the gas-phase oxidative addition RhCl(PF3)2 + H2O → RhH(OH)Cl(PF3)2 by ωB97X-D3(BJ) -> q(Rh) (Hirshfeld, reactant 1) 0.13 e, O–H bond length (reacting bond, second reactant) 0.96 Å, Mayer bond order of the second reactant's reacting oxygen–hydrogen bond 1.00, Hirshfeld atomic charge q(O) in the second reactant -0.33 e
Hf substituting for one Ir atom at a depth of 2.2 Å in Ir(111) by r2SCAN+rVV10 on rescaled rev-vdW-DF2 geometries (remark: the same calculation in rev-vdW-DF2 missed its lab check on pure metals) -> substitution energy E_sub (Hf on the Ir site, elemental solid reference states) -3.44 eV, E_seg (vs. equivalent site 4.4 Å deep, negative when this site is preferred) -0.75 eV
amorphous WO3 with 4.1 OH per nm² (a model of tungsten's native oxide), reaction O-H* + MoCp2H2 → O-MoH2(C5H5)* + CpH (MoCp2H2 = bis(cyclopentadienyl)dihydridomolybdenum), 1.46 nm² cell, gas at 10 Pa by transition-state theory on r2SCAN+rVV10 (remark: this method missed its lab check on sticking probabilities; one patch of a glass that a learned potential made) -> log10 of the site-normalised net rate (s⁻¹) at 150 °C, parallel reactions not considered -3.5, log10 of the site-normalised net rate (s⁻¹) at 250 °C, parallel reactions not considered -1.2, log10 of the site-normalised net rate (s⁻¹) at 350 °C, parallel reactions not considered -0.3, log10 of the site-normalised net rate (s⁻¹) at 450 °C, parallel reactions not considered 0.2
amorphous In-Ga-Zn oxide (In:Ga:Zn = 2:2:1), nearest metal to an H on metal at interstitial H (charge -1) by LAK on r2SCAN geometries (remark: such values missed their lab check, which had only other elements; a learned potential made the glass; some sites aren't minima in HSE06; some sites include a lasting rearrangement of the glass; most sites probably have a lower form) -> average absolute ¹¹⁵In quadrupole coupling constant C_Q over 15 sites occupied by In 230 MHz, min abs(C_Q) for ¹¹⁵In over 15 sites where that atom is In 66 MHz, ¹¹⁵In nuclear quadrupole coupling constant C_Q (absolute value, maximum over 15 indium sites) 539 MHz, standard deviation (1σ) of the magnitude of the ¹¹⁵In quadrupolar coupling constant C_Q over 15 In sites 131 MHz, size of the quadrupole coupling C_Q of ¹¹⁵In (mean over the 5 sites where it's bonded to 4 O and 1 H) 251 MHz, size of the quadrupole coupling C_Q of ¹¹⁵In (mean over the 8 sites where it's bonded to 5 O and 1 H) 196 MHz
CsCl-type BeTi, r2SCAN structure by LAK + Boltzmann transport with a constant mean free path (remark: the same calculation in r2SCAN missed its lab check) -> ordinary Hall effect (OHE) coefficient at 295 K (weak field, negative for electrons) 13.1 ×10⁻¹⁰ m³/C
monoclinic ZrO2, C_O, charge +1, spin 1/2, on the O site with 3 Zr at a mean 2.09 Å, about C1 symmetry, nucleus: Zr with 7 O at 2.04 to 2.31 Å, 3.22 Å from the atom with the most spin by HSE (remark: this charge is never the stable one; the isotropic part lacks core polarization) -> ⁹¹Zr anisotropic hyperfine coupling constant b (A∥ = a + 2b) -1.66 MHz
low-density non-crystalline InGaZnO4 (mass density 5.53 g/cm³), In atom (with a share of the trapped electrons; neighbours O at 2.07, 2.10, 2.13 and 2.15 Å; nearest metal In at 3.05 Å; 4.56 Å from the defect) at interstitial H (charge -1; as a hydroxyl; nearest metals Ga at 2.4 Å, Ga at 2.5 Å, Zn at 2.5 Å, Zn at 2.7 Å and In at 2.9 Å) by r²SCAN (remark: not checked against measurements; a learned potential made the glass; metals trap two of the electrons, and in HSE06 such forms are almost never as stable as charge +1; includes a lasting rearrangement of the glass; without the cell's charged background, about 0.2 eV higher per unit of positive charge; with the core hole its sign may differ) -> initial-state ΔBE(In 1s) vs. the In mean in the defect-free film 0.28 eV, initial-state In 1s core-level shift (CLS) from the same atom's binding energy in the pristine structure 0.63 eV
amorphous InGaZnO_x (In/Ga/Zn molar ratio 1/3/2), O atom (bonded to 2 Ga and 1 Zn; 3.39 Å from the defect) at interstitial H (charge -1; as H on metal; nearest metals Zn at 1.8 Å, In at 1.8 Å, Ga at 2.6 Å, Zn at 2.9 Å and Zn at 3.0 Å) by r²SCAN (remark: such values missed their lab check; a learned potential made the glass; usually not the lowest form at this charge) -> oxygen-17 quadrupolar coupling C_Q 5.41 MHz, EFG asymmetry parameter η 0.61
isolated Co adatom on Co(0001) with 0.25 ML of Ge substituted into the surface layer by RPBE (remark: the added element's arrangement is assumed) -> adatom–Co bond length (shortest) at the most stable site 2.29 Å, vertical distance above the outermost atom of the clean surface, at the minimum-energy site 1.46 Å, Bader charge at the lowest-energy site 0.09 e, size of the adatom's Hirshfeld spin moment at its lowest-energy binding site 2.15 Bohr magnetons
reaction WCl3(OH)(g) + e⁻ → WCl3(g) + OH⁻(g) by CCSD(T)//ωB97X-D3(BJ) (remark: not checked against measurements) -> thermodynamic threshold energy at 0 K 2.34 eV
amorphous-phase SiO2, one H2 molecule, at one cell's bottleneck, in a ring of 9 Si and 9 O atoms, centred 2.6 Å from the nearest atom of the undisturbed glass, closest contact H to O 2.39 Å by r2SCAN on r2SCAN+rVV10 geometries (remark: not checked against measurements; a learned potential made the glass; one of the path's saddles is unconfirmed, so the barrier may be too low) -> permeation barrier (highest point on the lowest-barrier path through the glass, relative to the free gas) 0.07 eV, Ea for diffusion (highest transition state on the easiest route through the glass vs. the most stable site) 0.11 eV
the 180° domain wall on (10-10) in wurtzite ZnO, the zigzag inversion boundary IDB*, at +5% biaxial strain across the polar axis by r2SCAN+rVV10 (remark: this method missed its lab check) -> dilation across the domain wall 4 pm
3C-SiC, Bi_C, charge +1, no free-carrier scattering, 1e20 defects/cm³ by PBEsol (partly with r2SCAN force constants) + T-matrix and Boltzmann transport (remark: the same calculation in r2SCAN missed its lab check on dopants that give free carriers; the defect's scattering is probably a little low) -> average defect scattering rate of 2 THz phonons from the force-constant difference alone 0.12 ns⁻¹, average defect scattering rate of 3 THz phonons from the force-constant difference alone 0.70 ns⁻¹, average defect scattering rate of 4 THz phonons from the force-constant difference alone 3.0 ns⁻¹, average defect scattering rate of 6 THz phonons from the force-constant difference alone 51 ns⁻¹, average defect scattering rate of 8 THz phonons from the force-constant difference alone 180 ns⁻¹, average defect scattering rate of 12 THz phonons from the force-constant difference alone 93 ns⁻¹
gas-phase dissociation PH2(NEtMe) → PH2 + NEtMe by CCSD(T)//ωB97X-D3(BJ) (remark: not checked against measurements) -> 0 K bond dissociation energy 2.78 eV
cadmoselite (CdSe), Si_Se by DD-RSH-CAM -> nearest-neighbour Si–Se distance, charge state +4 2.46 Å, distance of the Si atom from the lattice site, charge +4 3.23 Å, nearest-neighbour Si–Se distance, charge state +2 2.39 Å, distance of the Si atom from the lattice site, charge +2 1.94 Å, nearest-neighbour Si–Cd distance, charge state 0 2.58 Å, distance of the Si atom from the lattice site, charge 0 0.06 Å
aluminum–lanthanum neutral-atom pair in isolation, lowest electronic state found, classical scattering by the repulsive part of the potential, by centre-of-mass energy by scalar-relativistic Hartree-Fock (remark: not checked against measurements) -> σm at 100 eV 4.63 Å², σm at 300 eV 2.54 Å², σm at 1000 eV 1.24 Å², σm at 3000 eV 0.586 Å²
Ru(0001) surface reaction step RuF5(s) + AlH3(s) → AlH3F(s) + RuF4(s), with (s) denoting an adsorbed surface species by RPBE//rev-vdW-DF2 -> barrier height from the separately adsorbed reactants 0.32 eV
AlB2-type NbB2 (P6/mmm), r2SCAN structure by r2SCAN+SOC + Boltzmann transport with a constant mean free path (remark: the same calculation in r2SCAN missed its lab check) -> weak-field ordinary Hall coefficient at 295 K with the magnetic field along the a axis -1.44 ×10⁻¹⁰ m³/C, ordinary part of the weak-field Hall coefficient at 295 K for H//c (RH < 0 if electron-like) -0.777 ×10⁻¹⁰ m³/C, ordinary RH at 295 K (low-field limit, directional average, negative if electron-like) -1.22 ×10⁻¹⁰ m³/C
forward step Al(N(CH3)2)* → Al* + N(CH3)2* on the mixed Al/Ir-terminated IrAl(110) surface by rev-vdW-DF2 (remark: this method missed its lab check) -> activation energy (Ea) relative to the adsorbed reactant state 1.30 eV
Cu atom occupying an W site in amorphous Ru46W28N26, mean over sites by r²SCAN (remark: not checked against measurements; a learned potential made the glass; only 2 sites gave a value; sites were chosen for an easy hop of the host's atom) -> defect-pair binding energy with a neighbouring V_W (positive: attractive, negative: repulsive) -0.23 eV
amorphous InGaZnO_x (In/Ga/Zn molar ratio 1/1/2), In atom (with a share of the trapped electrons; neighbours O at 2.11, 2.15, 2.42 and 2.63 Å; nearest metal Zn at 2.56 Å; 1.63 Å from the defect) at an O vacancy (charge 0; the missing O was bonded to 1 In and 3 Zn; nearest metals In at 1.6 Å, Zn at 1.8 Å, Zn at 2.3 Å, Zn at 2.4 Å and Ga at 3.6 Å) by r2SCAN ΔSCF (remark: not checked against measurements; a learned potential made the glass) -> In 3d core-level binding energy shift relative to the In average in the defect-free film -0.09 eV
hydrogenated amorphous silicon carbonitride (a-SiCN:H, 39 at.% H, Si36N22C28H54 cell), reaction Si-C + CH3OH → Si-OCH3 + H-C of one molecule with one Si-C bond, at one 1.89 Å bond picked for a low product, with the attacked Si bonded to 1 H, 1 N and 2 C, and the leaving C to 1 H and 3 Si at angles of 90°, 110° and 146° to the bond by r2SCAN on r2SCAN+rVV10 geometries (remark: barely checked against measurements; the glass is a bond-switching model; probably about 0.2 eV too low, to judge by coupled cluster on molecules) -> saddle-point energy (isolated molecule + pristine glass taken as zero) 1.45 eV, Ea (from the molecule's lowest state next to the bond) 1.73 eV
the gas-phase dissociative electron attachment e⁻ + CFBr3 → CBr3⁻ + F by B2GP-PLYP-D3(BJ)//ωB97X-D3(BJ) (remark: not checked against measurements) -> thermodynamic threshold energy at 0 K 2.06 eV
(N2)_i in amorphous In–Ga–Zn–O (In:Ga:Zn = 3:2:1), at a site beside a void where it rests at charge 0 as an N2 molecule, with N bonded to no metal, and N bonded to In at 2.49 Å, Fermi level at the conduction band minimum, against N2 gas by r²SCAN (remark: a learned potential made the glass; not checked against measurements; without dispersion; one site in one model) -> formation energy at charge 0 1.50 eV
(21-30)-oriented 180° domain wall in BN with the wurtzite structure, an IDB* with a kink every 2½ cells, whose step moves those kinks, at -4% biaxial strain across the polar axis by r2SCAN+rVV10 (remark: this method missed its lab check) -> dilation across the domain wall 2 pm
AlN, Pb_Al, with the pure elements as reservoirs by rev-vdW-DF2 with HSE06 band edges (remark: not checked against measurements) -> formation energy ΔEf with the Fermi level at the center of the bandgap 6.62 eV, q minimizing the formation energy E_f(q) at EF = Eg/2 above the VBM 1 e
BPSG with an atomic ratio B:P:Si = 3:2:14 (modeled as Si28B6P4O75), reaction P=O + H2O → P(OH)-OH of one molecule with one P=O bond, mean over 3 typical bonds by r2SCAN on r2SCAN+rVV10 geometries (remark: barely checked against measurements; the glass is a bond-switching model; probably about 0.2 eV too low, to judge by coupled cluster on molecules) -> saddle-point energy (isolated molecule + pristine glass taken as zero) 1.06 eV
tetragonal (P42/nmc) HfO2 doped with 6.25 at.% Ce (cation basis), clamped to the polar phase's (001) plane at +2% biaxial strain, in its own lowest orientation, one quasi-random Hf30Ce2O64 cell by r2SCAN+rVV10 (remark: the tetragonal cell is distorted, and is tetragonal only on average) -> effective coordination number (ECN) of Ce 6.6, mean bond length around Ce 2.249 Å, effective coordination number (ECN) of Hf 6.5, mean bond length around Hf 2.121 Å, effective coordination number (ECN) of O 3.3, mean bond length around O 2.130 Å
H-terminated Si(110) (one H per surface Si atom), etch step (*Si)(*SiH)2SiH + HCl(g) → (*Si)(*SiH)2SiCl + H2(g) (HCl replacing H), 1.25 nm² cell by r2SCAN+rVV10 (remark: not checked against measurements; includes a rearrangement after desorption) -> E_des of the gaseous product -0.76 eV
CFCCF + F⁺ + 2e⁻ channel in the electron ionization of gas-phase C3F3, parent molecule: trifluoropropargyl radical by ωB97M-V//ωB97X-D3(BJ) (remark: not checked against measurements; a ground state's spin is unsure) -> thermodynamic threshold energy at 0 K 22.05 eV
rutile phase of TiO2, (001) film clamped to the lattice of SnO2, space group I-4, the ideal rutile cell's axes a ≤ b, single domain at 0 K and fixed strain by LDA (remark: the same calculation in r2SCAN+rVV10 missed its lab check; undoped rutile TiO2 comes out much too soft) -> out-of-plane εr between E = −1 and +1 MV/cm 197, out-of-plane polarization change ΔP⊥ under an applied field of 1 MV/cm 17.38 μC/cm², out-of-plane energy storage density at 1 MV/cm 8.95 J/cm³
the gas-phase dissociation YCl3(OH2) → YCl2(OH2) + Cl by r2SCAN-D4//ωB97X-D3(BJ) (remark: not checked against measurements) -> 0 K bond dissociation energy 5.56 eV